Calculated properties

When a regular Si-Si bond with added H and F near the interface of SiO2 on Si(001) (model 3) (depth in Si = 1.6 Å, relative to interface 1) is calculated with HISS (remark: one site in one model; the passivant doesn't stay bonded at the defect; the defect moves or rebonds away from this site; not checked against measurements), the E_bind (free H and F atom reference, >0 = bound), q = +2 in both initial and final states is 6.99 eV.